First-principles data

[TASK on r2SCAN geometries] InAs (F-43m) with F on 3.12% of the As sites (5.6×10²⁰ cm⁻³), periodic array of neutral dopants, at the undoped r2SCAN+rVV10 lattice, site symmetry mm2, no spin-orbit coupling (remark: not checked against measurements): doping-induced energy shift of the bottom level of the split CB edge manifold = -1.495 eV, spectral weight of the lowest sublevel of the split CBM = 10 %, doping-induced shift of the second-lowest level of the split conduction band edge = 0.257 eV, Bloch spectral weight of the next-to-lowest level of the split CB edge = 79 %
[HSE06 on r2SCAN+rVV10 geometries] Si-doped 2H-MoTe2 (P63/mmc) with 2.08% of Te sites substituted (5.4×10²⁰ cm⁻³), bulk layered material, ordered neutral dopants, lattice constants fixed at pristine r2SCAN+rVV10 values, SOC neglected (remark: not checked against measurements): doping-induced energy shift of the bottom level of the split CB edge manifold = -0.007 eV, spectral weight of the lowest sublevel of the split CBM = 82 %, doping-induced shift of the second-lowest level of the split conduction band edge = 0.064 eV, Bloch spectral weight of the next-to-lowest level of the split CB edge = 9 %
[r²SCAN] AlP (F-43m) with C on 3.12% of the P sites (7.6×10²⁰ cm⁻³), periodic array of neutral dopants, at the undoped r2SCAN lattice, no spin-orbit coupling (remark: not checked against measurements): doping-induced energy shift of the bottom level of the split CB edge manifold = 0.035 eV, spectral weight of the lowest sublevel of the split CBM = 66 %, doping-induced shift of the second-lowest level of the split conduction band edge = 0.126 eV, Bloch spectral weight of the next-to-lowest level of the split CB edge = 33 %
[LAK on r2SCAN geometries] R3m InGaZnO4 with Sb substituted for 4% of the Zn atoms (4.9×10²⁰ cm⁻³), Ga and Zn ordered into separate layers, periodic C_1h impurity centers in the neutral charge state, lattice vectors from r2SCAN before doping, SOC off (remark: not checked against measurements): doping-induced energy shift of the bottom level of the split CB edge manifold = -0.841 eV, spectral weight of the lowest sublevel of the split CBM = 27 %, doping-induced shift of the second-lowest level of the split conduction band edge = 0.242 eV, Bloch spectral weight of the next-to-lowest level of the split CB edge = 73 %
[r²SCAN] cubic SrTiO3 (Pm-3m) with Nb on 12.5% of the Ti sites (2.1×10²¹ cm⁻³), periodic array of neutral dopants, at the undoped r2SCAN lattice, no spin-orbit coupling (remark: not checked against measurements; forms that distort the whole host were lower): doping-induced energy shift of the bottom level of the split CB edge manifold = -0.020 eV, spectral weight of the lowest sublevel of the split CBM = 88 %, doping-induced shift of the second-lowest level of the split conduction band edge = 0.222 eV, Bloch spectral weight of the next-to-lowest level of the split CB edge = 12 %
[LAK on r2SCAN geometries] crystalline InGaZnO4 (R3m) at a substitutional Tl doping level of 1.4×10²¹/cm³ (Zn-site fraction 11.1%), periodically doped crystal, Ga and Zn segregated by layer, neutral dopants, cell held at the pristine r2SCAN size and shape, no spin-orbit interaction (remark: not checked against measurements): doping-induced energy shift of the bottom level of the split CB edge manifold = -0.310 eV, spectral weight of the lowest sublevel of the split CBM = 89 %, doping-induced shift of the second-lowest level of the split conduction band edge = 1.558 eV, Bloch spectral weight of the next-to-lowest level of the split CB edge = 10 %
[HSE06 on r2SCAN geometries] Cd-doped 4H-SiC (P6₃mc, 1.3×10²¹ cm⁻³, 2.78% of C sites substituted), neutral dopant in a periodic supercell, hexagonal site with 4 Si neighbors, undoped r2SCAN lattice parameters, 3m site symmetry, without SOC (remark: not checked against measurements; another form is close in energy, and other methods may prefer it): spin-down (minority) shift on doping of the lowest branch of the split conduction band edge = -1.459 eV, spectral weight of the lowest level of the split conduction band edge (minority spin) = 11 %, ΔE_CBM (doped − undoped, 2nd-lowest sublevel, minority spin) = 0.080 eV, 2nd-lowest E_c sublevel spectral weight (minority spin) = 64 %, doping shift of the third-lowest level of the split conduction-band edge in the minority-spin channel = 0.235 eV, w_3 of the split conduction band minimum (minority spin) = 19 %
[HSE06 on r2SCAN+rVV10 geometries] 2H-MoSe2 (P63/mmc) with Br on 2.08% of the Se sites (6.7×10²⁰ cm⁻³), bulk layered crystal, periodic array of neutral dopants, at the undoped r2SCAN+rVV10 lattice, no spin-orbit coupling (remark: not checked against measurements; its carriers are neither clearly free nor bound): dopant-induced energy shift of the lowest level arising from conduction-band-edge splitting in the majority-spin channel = -0.172 eV, spectral weight of the lowest level arising from conduction-band-edge splitting in the majority-spin channel = 37 %, ΔE on doping (2nd-lowest sublevel of the split CB edge, majority spin) = -0.014 eV, spectral weight of the second-lowest CBM-derived level (majority spin) = 52 %
[TASK on r2SCAN geometries] F-43m SiGe with [Se_Si] = 1.5×10²¹ cm⁻³ (6.25% of Si sites), ordered alloy, periodic dopants (q = 0, site sym. -43m), undoped r2SCAN cell, w/o SOC (remark: not checked against measurements; its carriers are neither clearly free nor bound; the conduction band edge is ill-defined): doping-induced energy shift of the bottom level of the split CB edge manifold = -0.439 eV, spectral weight of the lowest sublevel of the split CBM = 49 %, doping-induced shift of the second-lowest level of the split conduction band edge = 0.139 eV, Bloch spectral weight of the next-to-lowest level of the split CB edge = 44 %
[HSE06 on r2SCAN geometries] Pmc21 MgZnO2 doped with 2.6×10^21 cm^-3 Sn on Mg sites (12.5% substitution), ordered alloy, neutral dopants in a periodic supercell, undoped r2SCAN lattice parameters, without SOC (remark: not checked against measurements; the host is distorted throughout the cell; the conduction band edge is ill-defined): doping-induced energy shift of the bottom level of the split CB edge manifold = -2.462 eV, spectral weight of the lowest sublevel of the split CBM = 38 %, doping-induced shift of the second-lowest level of the split conduction band edge = 0.990 eV, Bloch spectral weight of the next-to-lowest level of the split CB edge = 57 %
[r²SCAN] Pmc2₁ MgZnO2 with an Mo-for-Mg substitution level of 3.12% (6.6×10²⁰ cm⁻³), ordered alloy, periodic array of neutral dopants, at the undoped r2SCAN lattice, site symmetry 1, no spin-orbit coupling (remark: not checked against measurements; another form is close in energy, and other methods may prefer it): dopant-induced energy shift of the lowest level arising from conduction-band-edge splitting in the majority-spin channel = -0.166 eV, spectral weight of the lowest level arising from conduction-band-edge splitting in the majority-spin channel = 64 %, ΔE on doping (2nd-lowest sublevel of the split CB edge, majority spin) = 0.127 eV, spectral weight of the second-lowest CBM-derived level (majority spin) = 35 %
[r2SCAN on r2SCAN+rVV10 geometries] 2H-MoS2 (P63/mmc) with Tc on 4.17% of the Mo sites (7.7×10²⁰ cm⁻³), bulk layered crystal, periodic array of neutral dopants, at the undoped r2SCAN+rVV10 lattice, site symmetry mm2, no spin-orbit coupling (remark: not checked against measurements; another form is close in energy, and other methods may prefer it; the conduction band edge is ill-defined): spin-down (minority) shift on doping of the lowest branch of the split conduction band edge = -0.130 eV, spectral weight of the lowest level of the split conduction band edge (minority spin) = 24 %, ΔE_CBM (doped − undoped, 2nd-lowest sublevel, minority spin) = -0.049 eV, 2nd-lowest E_c sublevel spectral weight (minority spin) = 20 %, doping shift of the third-lowest level of the split conduction-band edge in the minority-spin channel = 0.035 eV, w_3 of the split conduction band minimum (minority spin) = 46 %
[TASK on r2SCAN geometries] F-43m GaSb containing 5.5×10²⁰ cm⁻³ of Pb_Ga defects (3.12% of Ga sites), neutral dopants in a periodic supercell, lattice constants fixed at the undoped r2SCAN+rVV10 values, without SOC (remark: not checked against measurements; its carriers are neither clearly free nor bound): dopant-induced energy shift of the lowest level arising from conduction-band-edge splitting in the majority-spin channel = -0.475 eV, spectral weight of the lowest level arising from conduction-band-edge splitting in the majority-spin channel = 14 %, ΔE on doping (2nd-lowest sublevel of the split CB edge, majority spin) = -0.009 eV, spectral weight of the second-lowest CBM-derived level (majority spin) = 83 %
[LAK on r2SCAN+rVV10 geometries] fluorine-doped 2H-WSe2 (P63/mmc) at a doping concentration of 2.0×10²¹ cm⁻³ (6.25% of Se sites), no SOC, bulk layered, periodic neutral dopants at the undoped r2SCAN+rVV10 lattice constants, m site (remark: not checked against measurements; another form is close in energy, and other methods may prefer it): dopant-induced energy shift of the lowest level arising from conduction-band-edge splitting in the majority-spin channel = -0.072 eV, spectral weight of the lowest level arising from conduction-band-edge splitting in the majority-spin channel = 45 %, ΔE on doping (2nd-lowest sublevel of the split CB edge, majority spin) = 0.140 eV, spectral weight of the second-lowest CBM-derived level (majority spin) = 22 %, doping-induced shift of the third-lowest level into which the conduction band edge splits, majority spin = 0.279 eV, third-lowest split CB-edge level spectral weight, majority spin = 15 %
[LAK on r2SCAN+rVV10 geometries] iodine-doped 2H-MoTe2 (P63/mmc) at a doping concentration of 1.6×10²¹ cm⁻³ (6.25% of Te sites), bulk van der Waals crystal, ordered neutral dopants, lattice fixed at undoped-host r2SCAN+rVV10 values, 3m site, without spin-orbit coupling (remark: not checked against measurements; another form is close in energy, and other methods may prefer it; its carriers are neither clearly free nor bound; the conduction band edge is ill-defined): doping-induced energy shift of the bottom level of the split CB edge manifold = -0.551 eV, spectral weight of the lowest sublevel of the split CBM = 34 %, doping-induced shift of the second-lowest level of the split conduction band edge = 0.119 eV, Bloch spectral weight of the next-to-lowest level of the split CB edge = 47 %
[HSE06 on r2SCAN+rVV10 geometries] Sn-doped 2H-WS2 (P63/mmc) with 4.17% of W sites substituted (7.7×10²⁰ cm⁻³), bulk layered material, ordered neutral dopants, lattice constants fixed at pristine r2SCAN+rVV10 values, SOC neglected (remark: not checked against measurements; its carriers are neither clearly free nor bound): doping-induced energy shift of the bottom level of the split CB edge manifold = -0.240 eV, spectral weight of the lowest sublevel of the split CBM = 10 %, doping-induced shift of the second-lowest level of the split conduction band edge = -0.142 eV, Bloch spectral weight of the next-to-lowest level of the split CB edge = 16 %, ΔE on doping (3rd-lowest sublevel of the split CB edge) = 0.004 eV, spectral weight of the third-lowest split conduction-band-edge level = 34 %
[r²SCAN] Mg-doped 4H-SiC (P6₃mc, 3.0×10²¹ cm⁻³, 6.25% of C sites substituted), periodic array of neutral dopants, site beside 4 Si (quasi-cubic), at the undoped r2SCAN lattice, site symmetry 1, no spin-orbit coupling (remark: not checked against measurements; the structure may be peculiar to so small a cell; another form is close in energy, and other methods may prefer it; the conduction band edge is ill-defined): doping-induced energy shift of the bottom level of the split CB edge manifold = -0.536 eV, spectral weight of the lowest sublevel of the split CBM = 8 %, doping-induced shift of the second-lowest level of the split conduction band edge = -0.151 eV, Bloch spectral weight of the next-to-lowest level of the split CB edge = 23 %, ΔE on doping (3rd-lowest sublevel of the split CB edge) = -0.058 eV, spectral weight of the third-lowest split conduction-band-edge level = 13 %
[r²SCAN] Fd-3m diamond containing 2.8×10²¹ cm⁻³ of substitutional Ga (1.56% of all C sites), periodic neutral impurities, r2SCAN lattice of the undoped host, spin-orbit coupling neglected (remark: not checked against measurements; its carriers are neither clearly free nor bound): doping-induced energy shift of the bottom level of the split CB edge manifold = 0.060 eV, spectral weight of the lowest sublevel of the split CBM = 52 %, doping-induced shift of the second-lowest level of the split conduction band edge = 0.112 eV, Bloch spectral weight of the next-to-lowest level of the split CB edge = 41 %
[LAK on r2SCAN geometries] F-43m GaSb containing 2.7×10²⁰ cm⁻³ of Si_Ga defects (1.56% of Ga sites), neutral dopants in a periodic supercell, lattice constants fixed at the undoped r2SCAN+rVV10 values, without SOC (remark: not checked against measurements): doping-induced energy shift of the bottom level of the split CB edge manifold = -0.116 eV, spectral weight of the lowest sublevel of the split CBM = 61 %, doping-induced shift of the second-lowest level of the split conduction band edge = 0.050 eV, Bloch spectral weight of the next-to-lowest level of the split CB edge = 35 %
[r²SCAN] Zn2SnO4 (P4122) with 12.5% Zr substitution for Zn (3.1×10²¹ cm⁻³), dopants: neutral and periodic, site neighbors: 4 O, lattice: undoped r2SCAN, site symmetry: 1, SOC: off (remark: not checked against measurements; the host is distorted throughout the cell; another form is close in energy, and other methods may prefer it; the conduction band edge is ill-defined): doping-induced energy shift of the bottom level of the split CB edge manifold = -1.018 eV, spectral weight of the lowest sublevel of the split CBM = 43 %, doping-induced shift of the second-lowest level of the split conduction band edge = 1.127 eV, Bloch spectral weight of the next-to-lowest level of the split CB edge = 35 %
[r²SCAN] Pmc2₁ MgZnO2 with an Ge-for-Mg substitution level of 3.12% (6.6×10²⁰ cm⁻³), ordered alloy, neutral dopants in a periodic supercell, undoped r2SCAN lattice parameters, without SOC (remark: not checked against measurements): doping-induced energy shift of the bottom level of the split CB edge manifold = -1.319 eV, spectral weight of the lowest sublevel of the split CBM = 16 %, doping-induced shift of the second-lowest level of the split conduction band edge = 0.215 eV, Bloch spectral weight of the next-to-lowest level of the split CB edge = 82 %
[LAK on r2SCAN+rVV10 geometries] N-doped 2H-MoTe2 (P63/mmc) with 2.08% of Te sites substituted (5.4×10²⁰ cm⁻³), bulk layered material, ordered neutral dopants, lattice constants fixed at pristine r2SCAN+rVV10 values, SOC neglected (remark: not checked against measurements; its carriers are neither clearly free nor bound): spin-down (minority) shift on doping of the lowest branch of the split conduction band edge = 0.040 eV, spectral weight of the lowest level of the split conduction band edge (minority spin) = 56 %, ΔE_CBM (doped − undoped, 2nd-lowest sublevel, minority spin) = 0.150 eV, 2nd-lowest E_c sublevel spectral weight (minority spin) = 27 %
[HSE06 on r2SCAN geometries] F-43m AlAs containing 6.8×10²⁰ cm⁻³ of C_As defects (3.12% of As sites), periodic neutral impurities, r2SCAN lattice of the undoped host, spin-orbit coupling neglected (remark: not checked against measurements): doping-induced energy shift of the bottom level of the split CB edge manifold = 0.000 eV, spectral weight of the lowest sublevel of the split CBM = 66 %, doping-induced shift of the second-lowest level of the split conduction band edge = 0.104 eV, Bloch spectral weight of the next-to-lowest level of the split CB edge = 31 %
[LAK on r2SCAN geometries] ZnO (space group P63mc) doped with 1.2×10²¹ cm⁻³ Pb (2.78% of the Zn sublattice), periodic neutral impurities, r2SCAN lattice of the undoped host, spin-orbit coupling neglected (remark: not checked against measurements; the conduction band edge is ill-defined): doping-induced energy shift of the bottom level of the split CB edge manifold = -1.166 eV, spectral weight of the lowest sublevel of the split CBM = 35 %, doping-induced shift of the second-lowest level of the split conduction band edge = 0.515 eV, Bloch spectral weight of the next-to-lowest level of the split CB edge = 62 %